ThOS (P4/nmm) by r²SCAN → theoretical density 8.67 g/cc, energy above the convex hull of competing phases -109 meV per atom [experiment: density 8.78 g/cm³ (PbFCl type, X-ray density)]
GaBr2O4(ClO2) (P21) by r²SCAN → theoretical density 3.41 g/cc, energy above the convex hull of competing phases 329 meV per atom, cohesive energy per atom 2.61 eV per atom